{"compound": "Mg-Al-Sn compound MgAlSn", "space_group": "I4/mmm", "method": "G0W0 from r2SCAN", "G0W0 electron lifetime at 2 eV [fs]": 10.8, "G₀W₀ IMFP for 2 eV electrons [nm]": 11.1, "G₀W₀ IMFP for 5 eV electrons [nm]": 2.99, "inelastic lifetime τ of 2 eV holes in the G0W0 approximation [fs]": 7.9, "hot-hole inelastic mean free path λh at 2 eV from one-shot GW [nm]": 8.3}
{"compound": "MgHf3N4", "space_group": "Pm-3m", "method": "G0W0 from r2SCAN", "G0W0 electron lifetime at 2 eV [fs]": 9.2, "G₀W₀ IMFP for 2 eV electrons [nm]": 7.1, "G₀W₀ IMFP for 5 eV electrons [nm]": 1.52, "inelastic lifetime τ of 2 eV holes in the G0W0 approximation [fs]": 6.0, "hot-hole inelastic mean free path λh at 2 eV from one-shot GW [nm]": 4.9}
{"compound": "Y-Be-Bi compound YBeBi", "space_group": "Cmcm", "system": "start: r²SCAN", "method": "G0W0 from r2SCAN", "G0W0 electron lifetime at 2 eV [fs]": 5.4, "G₀W₀ IMFP for 2 eV electrons [nm]": 2.5, "inelastic lifetime τ of 2 eV holes in the G0W0 approximation [fs]": 2.7, "hot-hole inelastic mean free path λh at 2 eV from one-shot GW [nm]": 1.35, "G₀W₀ IMFP for 5 eV electrons [nm]": 0.7}
{"compound": "BaPd2Bi", "space_group": "Pmmn", "method": "G0W0 from r2SCAN", "G0W0 electron lifetime at 2 eV [fs]": 6.0, "G₀W₀ IMFP for 2 eV electrons [nm]": 2.6, "G₀W₀ IMFP for 5 eV electrons [nm]": 0.9, "inelastic lifetime τ of 2 eV holes in the G0W0 approximation [fs]": 6.0, "hot-hole inelastic mean free path λh at 2 eV from one-shot GW [nm]": 0.8}
{"compound": "scandium iridium carbide (Sc3IrC4)", "space_group": "C2/m", "method": "G0W0 from r2SCAN", "G0W0 electron lifetime at 2 eV [fs]": 7.5, "G₀W₀ IMFP for 2 eV electrons [nm]": 2.04, "G₀W₀ IMFP for 5 eV electrons [nm]": 0.4, "inelastic lifetime τ of 2 eV holes in the G0W0 approximation [fs]": 5.8, "hot-hole inelastic mean free path λh at 2 eV from one-shot GW [nm]": 1.9}
{"compound": "scandium thallium boride (Sc3TlB)", "space_group": "Pm-3m", "method": "G0W0 from r2SCAN", "G0W0 electron lifetime at 2 eV [fs]": 6.43, "G₀W₀ IMFP for 2 eV electrons [nm]": 1.2, "G₀W₀ IMFP for 5 eV electrons [nm]": 0.3, "inelastic lifetime τ of 2 eV holes in the G0W0 approximation [fs]": 1.9, "hot-hole inelastic mean free path λh at 2 eV from one-shot GW [nm]": 0.9}
{"compound": "zirconium tungsten nitride (Zr3W3N)", "space_group": "Fd-3m", "method": "G0W0 from r2SCAN", "G0W0 electron lifetime at 2 eV [fs]": 8.9, "G₀W₀ IMFP for 2 eV electrons [nm]": 1.9, "G₀W₀ IMFP for 5 eV electrons [nm]": 0.4, "inelastic lifetime τ of 2 eV holes in the G0W0 approximation [fs]": 4.6, "hot-hole inelastic mean free path λh at 2 eV from one-shot GW [nm]": 0.5}
{"compound": "nickel iridium silicide (NiIr3Si2)", "space_group": "P-4m2", "method": "G0W0 from r2SCAN", "G0W0 electron lifetime at 2 eV [fs]": 8.6, "G₀W₀ IMFP for 2 eV electrons [nm]": 5.7, "G₀W₀ IMFP for 5 eV electrons [nm]": 2.2, "inelastic lifetime τ of 2 eV holes in the G0W0 approximation [fs]": 3.2, "hot-hole inelastic mean free path λh at 2 eV from one-shot GW [nm]": 0.7}
{"compound": "Zr-Rh-Cu compound Zr2RhCu", "space_group": "Fm-3m", "method": "G0W0 from r2SCAN", "G0W0 electron lifetime at 2 eV [fs]": 3.35, "G₀W₀ IMFP for 2 eV electrons [nm]": 1.5, "G₀W₀ IMFP for 5 eV electrons [nm]": 0.6, "inelastic lifetime τ of 2 eV holes in the G0W0 approximation [fs]": 5.7, "hot-hole inelastic mean free path λh at 2 eV from one-shot GW [nm]": 2.8}
{"compound": "Cr5Si3", "space_group": "I4/mcm", "method": "G0W0 from r2SCAN", "G0W0 electron lifetime at 2 eV [fs]": 4.0, "G₀W₀ IMFP for 2 eV electrons [nm]": 0.4, "G₀W₀ IMFP for 5 eV electrons [nm]": 0.4, "inelastic lifetime τ of 2 eV holes in the G0W0 approximation [fs]": 5.1, "hot-hole inelastic mean free path λh at 2 eV from one-shot GW [nm]": 0.5}
{"compound": "thallium lead selenide (TlPb4Se5)", "space_group": "I4/mmm", "method": "G0W0 from r2SCAN", "G0W0 electron lifetime at 2 eV [fs]": 22.6, "G₀W₀ IMFP for 2 eV electrons [nm]": 11.5, "G₀W₀ IMFP for 5 eV electrons [nm]": 2.44, "inelastic lifetime τ of 2 eV holes in the G0W0 approximation [fs]": 4.9, "hot-hole inelastic mean free path λh at 2 eV from one-shot GW [nm]": 3.3}
{"compound": "Hf-Ta-Ni compound HfTaNi6", "space_group": "P-6m2", "method": "G0W0 from r2SCAN", "G0W0 electron lifetime at 2 eV [fs]": 7.7, "G₀W₀ IMFP for 2 eV electrons [nm]": 1.8, "G₀W₀ IMFP for 5 eV electrons [nm]": 1.0, "inelastic lifetime τ of 2 eV holes in the G0W0 approximation [fs]": 5.9, "hot-hole inelastic mean free path λh at 2 eV from one-shot GW [nm]": 0.8}
{"compound": "Hf-V-Mo compound HfVMo", "space_group": "Imma", "method": "G0W0 from r2SCAN", "G0W0 electron lifetime at 2 eV [fs]": 7.3, "G₀W₀ IMFP for 2 eV electrons [nm]": 1.77, "G₀W₀ IMFP for 5 eV electrons [nm]": 0.5, "inelastic lifetime τ of 2 eV holes in the G0W0 approximation [fs]": 3.2, "hot-hole inelastic mean free path λh at 2 eV from one-shot GW [nm]": 0.7}
{"compound": "Lu-Os-Al compound LuOs2Al10", "space_group": "Cmcm", "method": "G0W0 from r2SCAN", "G0W0 electron lifetime at 2 eV [fs]": 13.3, "G₀W₀ IMFP for 2 eV electrons [nm]": 4.3, "G₀W₀ IMFP for 5 eV electrons [nm]": 0.9, "inelastic lifetime τ of 2 eV holes in the G0W0 approximation [fs]": 9.3, "hot-hole inelastic mean free path λh at 2 eV from one-shot GW [nm]": 2.74}
{"compound": "molybdenum aluminum silicide (MoAlSi)", "space_group": "P3212", "method": "G0W0 from r2SCAN", "G0W0 electron lifetime at 2 eV [fs]": 8.4, "G₀W₀ IMFP for 2 eV electrons [nm]": 2.02, "G₀W₀ IMFP for 5 eV electrons [nm]": 1.1, "inelastic lifetime τ of 2 eV holes in the G0W0 approximation [fs]": 5.3, "hot-hole inelastic mean free path λh at 2 eV from one-shot GW [nm]": 1.0}
{"compound": "lutetium nickel carbide (Lu4Ni2C5)", "space_group": "Pmm2", "method": "G0W0 from r2SCAN", "G0W0 electron lifetime at 2 eV [fs]": 5.5, "G₀W₀ IMFP for 2 eV electrons [nm]": 2.8, "G₀W₀ IMFP for 5 eV electrons [nm]": 0.9, "inelastic lifetime τ of 2 eV holes in the G0W0 approximation [fs]": 7.6, "hot-hole inelastic mean free path λh at 2 eV from one-shot GW [nm]": 1.0}